Computed values

Calculations on the band of the bend of OH bonded to B and Hf (the higher in wavenumber of 2 such; one mode per cell) at the reacting site after the step B-O-H* + HfCl4 → B-O-HfCl3* + HCl (earlier: BCl3 binds at O-H and loses Cl as HCl, then H2O replaces the grafted group's Cl with OH, releasing HCl (twice)) on Q³ α-cristobalite SiO2(101) surface (4.9 SiOH nm⁻²) (1.6 nm² cell) with r²SCAN+rVV10 (remark: not checked against measurements; the product may have lower forms) yield an infrared intensity (per cell, field normal to the surface) of 21 km/mol.